[r2SCAN+U] Cu2WReO6 [R-3, No. 148]: rigidity modulus = 82 GPa, modulus of elasticity = 220 GPa
[r²SCAN] Ti3SnN [Pm-3m, No. 221]: rigidity modulus = 75 GPa, modulus of elasticity = 193 GPa
[r²SCAN] LaTbMgGa [F-43m, No. 216]: rigidity modulus = 30 GPa, modulus of elasticity = 75 GPa
[r²SCAN] FePt6Cu [Fm-3m, No. 225]: rigidity modulus = 85 GPa, modulus of elasticity = 228 GPa